Be2P4SiSn (space group I-4, no. 82) by DFT-PBEsol → orientationally averaged effective hole mass (harmonic average) 0.258 m₀
baddeleyite-type titania, +1% uniaxial strain along [010] by mBEEF → orientationally averaged effective hole mass (harmonic average) 1.065 m₀ [experiment: unstrained TiO2 (anatase, I41/amd): hole mass 0.8 m_e (298 K)]